DFT results

| compound | space group | system | theory | result |
|---|---|---|---|---|
| matlockite-type TbOCl | - | - | r2SCAN meta-GGA | shear modulus 41 GPa; elastic modulus (E) 105 GPa |
| Rh2Ir | P63/mmc | wavelength: 633, thickness: 10 | PBEsol, from the optical spectrum | free-carrier plasma energy 8.14 eV |
| BeZnCd2S4 | I-4 | - | r²SCAN+rVV10 | mean atomic volume 20.4 Å³ per atom |
| RaAg2GeO4 | I222 | - | r2SCAN meta-GGA | K_0 78 GPa |
| HgGeSb2 | I-42d | - | r²SCAN+rVV10 | enthalpy of formation 0.10 eV/atom |
| MgSnAsP | I212121 | - | DD-r²SCANH with spin-orbit coupling | calculated energy gap 1.89 eV |
| ordered Cd0.5Zn0.5As | Pca2_1 | - | r²SCAN+rVV10 | enthalpy of formation -0.15 eV/atom |
| ULi2ON2 | P4/mmm | - | r2SCAN meta-GGA | shear modulus 77 GPa; elastic modulus (E) 195 GPa |
| Li2GeP2 | I-42d | - | r²SCANh | calculated energy gap 2.12 eV |
| AlLiS2 | P-4m2 | - | a fit to the RPA's screening (on r²SCAN's bands) | inverse screening length μ 1.23 Å⁻¹ |
| Ga5InZn2Li2As8 | Pmm2 | - | r²SCAN+rVV10 | enthalpy of formation -0.47 eV/atom |
| Fe2Sr3TeO9 | P-3m1 | - | HSE06 with independent particles, at long wavelengths | static-limit birefringence Δn(0) at the HSE06 independent-particle level 0.011; long-wavelength refractive index (HSE06-IPA) 2.00 |